Calculated properties

- H at the Σ11 (113)[1-10] symmetric tilt grain boundary in fcc Cu, 1.18 solute atoms per nm²: DFT (r2SCAN) (remark: this method missed its lab check) lowest segregation energy E_seg,min with respect to the most stable solute site in bulk Cu (negative if bound) -0.11 eV